| crystal | symmetry | case | method | remark | surface energy [J/m2] |
|---|---|---|---|---|---|
| Nb4SiBi2 | I4/mcm | (100) surface plane, 10.5 Å thick | HSE | doubtful: it includes the strain energy of another functional's geometry | 1.47 |